{"compound": "Cu3Al", "space_group": "No. 139", "system": "palladium dopant on a copper site (PdCu) (site 2 of 2), doped with 4.17% palladium", "method": "HSE06 hybrid DFT", "density of states within about 0.4 eV of the Fermi level [states/eV per atom]": 0.230}
{"compound": "Ti5W3C4", "space_group": "R3m", "system": "Hf substituting for W (site 3 of 3), 1 in 12", "method": "DFT (PBEsol)", "substitution energy [eV]": -0.72}